Calculated properties

We ran DD-r2SCANH+SOC on Fr5HCl4 in I4/m and found that its calculated bandgap is 5.4 eV.